fluorine at a coherent Σ3 (111)[1-10] twin boundary in face-centered cubic iridium, substituting for Ir, 3.12 solute atoms per nm² by PBEsol + Landauer transport (remark: the same calculation in r2SCAN missed its lab check on pure metals' clean boundaries; may not be converged) -> added area-specific resistance vs. the undoped boundary 0.283 fΩ m², specific resistance (resistance × area) 0.380 fΩ m², average reflection probability R 42.1 %, area-normalized Landauer conductance 1.107 ×10¹⁵ S/m²
Si impurity at the bcc W Σ9 (114)[1-10] symmetric tilt GB, substituting for W, 2.35 solute atoms per nm² by PBEsol + spin-orbit coupling + Landauer transport (remark: the same calculation in r2SCAN missed its lab check on pure metals' clean boundaries; may not be converged; the boundary changed form in its last relaxation) -> added area-specific resistance vs. the undoped boundary 0.090 fΩ m², specific resistance (resistance × area) 1.68 fΩ m², average reflection probability R 57.6 %, area-normalized Landauer conductance 0.3421 ×10¹⁵ S/m²